DFT results

crystal & space group & method & result \\
\hline
Ca1 Ge1 Pd2 & Cmcm, orthorhombic & r2SCAN & ρλ product along the least favorable axis 57.7 ×10⁻¹⁶ Ω m² \\
Ni1 Te3 Y4 & Cmmm, orthorhombic & r2SCAN+rVV10 & ρλ product along the least favorable axis 56.5 ×10⁻¹⁶ Ω m² \\
As1 Hf3 P2 & P63/mmc, hexagonal & r2SCAN & ρλ product along the least favorable axis 17.4 ×10⁻¹⁶ Ω m² \\
Co4 Fe1 & I4/mmm, tetragonal & r2SCAN & ρλ product along the least favorable axis 8.43 ×10⁻¹⁶ Ω m²; spin polarization of the current 62 % \\
Sn3 Sr1 Ti1 & P63/mmc, hexagonal & r2SCAN & ρλ product along the least favorable axis 43.7 ×10⁻¹⁶ Ω m² \\
Nd1 Ni1 Si2 & Cmcm, orthorhombic & r2SCAN & ρλ product along the least favorable axis 22.0 ×10⁻¹⁶ Ω m² \\
Co1 Fe2 & Cmcm, orthorhombic & r2SCAN & ρλ product along the least favorable axis 11.4 ×10⁻¹⁶ Ω m²; spin polarization of the current 80 % \\
Ba3 Bi2 Mn1 O9 & P-3m1, trigonal & r2SCAN+U & ρλ product along the least favorable axis 97.4 ×10⁻¹⁶ Ω m² \\
Ag5 Ba2 In3 & Ibam, orthorhombic & r2SCAN & ρλ product along the least favorable axis 33.9 ×10⁻¹⁶ Ω m² \\
Au2 Ba1 Bi4 & P42/mnm, tetragonal & r2SCAN+rVV10 & ρλ product along the least favorable axis 30.3 ×10⁻¹⁶ Ω m² \\
Ni6 Y3 Zn5 & Immm, orthorhombic & r2SCAN & ρλ product along the least favorable axis 19.0 ×10⁻¹⁶ Ω m² \\
As1 Pd12 Zn3 & P4/mmm, tetragonal & r2SCAN & ρλ product along the least favorable axis 20.1 ×10⁻¹⁶ Ω m² \\
Ag3 Pd13 & Amm2, orthorhombic & r2SCAN & ρλ product along the least favorable axis 11.2 ×10⁻¹⁶ Ω m²; spin polarization of the current 26 % \\
Ge1 Pt2 Zr2 & P4/mbm, tetragonal & r2SCAN & ρλ product along the least favorable axis 27.1 ×10⁻¹⁶ Ω m² \\
BaCaCu2P2 & P-3m1 & r2SCAN & ρλ product along the least favorable axis 299 ×10⁻¹⁶ Ω m² \\
Cu6 La1 Ni6 & Immm, orthorhombic & r2SCAN & ρλ product along the least favorable axis 21.8 ×10⁻¹⁶ Ω m² \\